Simulation summary

We ran r2SCAN on Sr<sub>4</sub>Ir<sub>3</sub>C<sub>5</sub> (C2/m) and found that its optical absorption per unit volume of a small spherical particle in water between 400 and 700 nm is 17 μm²/μm³ and its optical absorption per unit volume of a small spherical particle in water between 700 and 1350 nm is 8.2 μm²/μm³.
When BaGaAl (P4/nmm) is calculated with r2SCAN, the optical absorption per unit volume of a small spherical particle in water between 400 and 700 nm is 12 μm²/μm³ and the optical absorption per unit volume of a small spherical particle in water between 700 and 1350 nm is 3.7 μm²/μm³.
When Cu7Au3Ga4 (C2/m) is calculated with r2SCAN, the optical absorption per unit volume of a small spherical particle in water between 400 and 700 nm is 19 μm²/μm³ and the optical absorption per unit volume of a small spherical particle in water between 700 and 1350 nm is 3.6 μm²/μm³.
We ran r2SCAN on NiPtCuSn (Pmmm) and found that its optical absorption per unit volume of a small spherical particle in water between 400 and 700 nm is 17 μm²/μm³ and its optical absorption per unit volume of a small spherical particle in water between 700 and 1350 nm is 5.5 μm²/μm³.
We ran r2SCAN on Sr<sub>2</sub>Rh<sub>3</sub>PtGe<sub>4</sub> (P-4m2) and found that its optical absorption per unit volume of a small spherical particle in water between 400 and 700 nm is 27 μm²/μm³ and its optical absorption per unit volume of a small spherical particle in water between 700 and 1350 nm is 4.7 μm²/μm³.
We ran r²SCAN+rVV10 on NbNiTe<sub>5</sub> (Cmcm) and found that its optical absorption per unit volume of a small spherical particle in water between 400 and 700 nm is 15 μm²/μm³ and its optical absorption per unit volume of a small spherical particle in water between 700 and 1350 nm is 5.8 μm²/μm³.
We ran r2SCAN on Sc<sub>4</sub>Ru<sub>2</sub>PtSn (R-3m) and found that its optical absorption per unit volume of a small spherical particle in water between 400 and 700 nm is 16 μm²/μm³ and its optical absorption per unit volume of a small spherical particle in water between 700 and 1350 nm is 6.3 μm²/μm³.
When TiIrZn (Cmcm) is calculated with r2SCAN, the optical absorption per unit volume of a small spherical particle in water between 400 and 700 nm is 11 μm²/μm³ and the optical absorption per unit volume of a small spherical particle in water between 700 and 1350 nm is 6.1 μm²/μm³.
When Y<sub>6</sub>SbP<sub>3</sub>S<sub>2</sub> (C2/m) is calculated with r2SCAN, the optical absorption per unit volume of a small spherical particle in water between 400 and 700 nm is 10 μm²/μm³ and the optical absorption per unit volume of a small spherical particle in water between 700 and 1350 nm is 17 μm²/μm³.
When telluronevskite (Bi<sub>3</sub>TeSe<sub>2</sub>) is calculated with r²SCAN+rVV10, the optical absorption per unit volume of a small spherical particle in water between 400 and 700 nm is 7.0 μm²/μm³ and the optical absorption per unit volume of a small spherical particle in water between 700 and 1350 nm is 2.3 μm²/μm³.
We ran r2SCAN on La<sub>2</sub>MgPt<sub>2</sub>Al<sub>3</sub> (Cm) and found that its optical absorption per unit volume of a small spherical particle in water between 400 and 700 nm is 19 μm²/μm³ and its optical absorption per unit volume of a small spherical particle in water between 700 and 1350 nm is 5.6 μm²/μm³.
We ran r2SCAN on CaHf<sub>4</sub>Pd<sub>5</sub> (P4/mmm) and found that its optical absorption per unit volume of a small spherical particle in water between 400 and 700 nm is 32 μm²/μm³ and its optical absorption per unit volume of a small spherical particle in water between 700 and 1350 nm is 5.2 μm²/μm³.
When V12IrSi3 (Pmmm) is calculated with r2SCAN, the optical absorption per unit volume of a small spherical particle in water between 400 and 700 nm is 11 μm²/μm³ and the optical absorption per unit volume of a small spherical particle in water between 700 and 1350 nm is 3.0 μm²/μm³.
When Ba<sub>4</sub>Nb<sub>14</sub>O<sub>23</sub> (Cmmm) is calculated with r2SCAN, the optical absorption per unit volume of a small spherical particle in water between 400 and 700 nm is 17 μm²/μm³ and the optical absorption per unit volume of a small spherical particle in water between 700 and 1350 nm is 7.2 μm²/μm³.
We ran r2SCAN on Ta3VB8 (P6/mmm) and found that its optical absorption per unit volume of a small spherical particle in water between 400 and 700 nm is 20 μm²/μm³ and its optical absorption per unit volume of a small spherical particle in water between 700 and 1350 nm is 2.7 μm²/μm³.
We ran r2SCAN on Ni3Sn-type Mg<sub>0.75</sub>Cd<sub>0.25</sub> and found that its optical absorption per unit volume of a small spherical particle in water between 400 and 700 nm is 5.5 μm²/μm³ and its optical absorption per unit volume of a small spherical particle in water between 700 and 1350 nm is 1.5 μm²/μm³.
We ran r2SCAN on La<sub>2</sub>AgZn<sub>4</sub>Ge<sub>3</sub> (P-4m2) and found that its optical absorption per unit volume of a small spherical particle in water between 400 and 700 nm is 12 μm²/μm³ and its optical absorption per unit volume of a small spherical particle in water between 700 and 1350 nm is 4.3 μm²/μm³.
We ran r2SCAN on Sc<sub>4</sub>Ni<sub>2</sub>PdZn (R-3m) and found that its optical absorption per unit volume of a small spherical particle in water between 400 and 700 nm is 21 μm²/μm³ and its optical absorption per unit volume of a small spherical particle in water between 700 and 1350 nm is 11 μm²/μm³.
When ZrMoSb4 (Cm) is calculated with r2SCAN, the optical absorption per unit volume of a small spherical particle in water between 400 and 700 nm is 8.5 μm²/μm³ and the optical absorption per unit volume of a small spherical particle in water between 700 and 1350 nm is 2.6 μm²/μm³.
When ScHfNi4Ga2 (P-6m2) is calculated with r2SCAN, the optical absorption per unit volume of a small spherical particle in water between 400 and 700 nm is 18 μm²/μm³ and the optical absorption per unit volume of a small spherical particle in water between 700 and 1350 nm is 5.9 μm²/μm³.
We ran r2SCAN on Hf7B6CN2 (Cmmm) and found that its optical absorption per unit volume of a small spherical particle in water between 400 and 700 nm is 14 μm²/μm³ and its optical absorption per unit volume of a small spherical particle in water between 700 and 1350 nm is 6.4 μm²/μm³.
We ran r2SCAN on C15 ThOs<sub>2</sub> and found that its optical absorption per unit volume of a small spherical particle in water between 400 and 700 nm is 12 μm²/μm³ and its optical absorption per unit volume of a small spherical particle in water between 700 and 1350 nm is 2.6 μm²/μm³.
We ran r²SCAN+rVV10 on RbAg<sub>2</sub>Br<sub>6</sub> (C2/m) and found that its optical absorption per unit volume of a small spherical particle in water between 400 and 700 nm is 12 μm²/μm³ and its optical absorption per unit volume of a small spherical particle in water between 700 and 1350 nm is 15 μm²/μm³.
We ran r2SCAN on Ba<sub>2</sub>MgPt<sub>3</sub>Sn<sub>4</sub> (P-4m2) and found that its optical absorption per unit volume of a small spherical particle in water between 400 and 700 nm is 26 μm²/μm³ and its optical absorption per unit volume of a small spherical particle in water between 700 and 1350 nm is 7.2 μm²/μm³.